## 4H-SiC (No. 186), point defect $\mathrm{Ir_{i}}$, 4H polytype, charge -1
DFT-r2SCAN results
remark: such values missed their lab check
initial-state C 1s core-level shift ΔE$_B$ with respect to the perfect crystal for the atom at 2.0 Å from the defect centre: 0.01 eV
initial-state C 1s core-level shift ΔE$_B$ with respect to the perfect crystal for the atom at 2.1 Å from the defect centre: -0.91 eV
initial-state contribution to the C 1s XPS binding-energy shift from the pristine crystal, averaged over 2 atoms 2.2 Å from the defect centre: -0.06 eV
initial-state contribution to the C 1s XPS binding-energy shift from the pristine crystal, averaged over 2 atoms 3.4 Å from the defect centre: -0.29 eV
initial-state contribution to the C 1s XPS binding-energy shift from the pristine crystal, averaged over 2 atoms 3.5 Å from the defect centre: -0.29 eV
initial-state C 1s core-level shift ΔE$_B$ with respect to the perfect crystal for the atom at 3.6 Å from the defect centre: -0.27 eV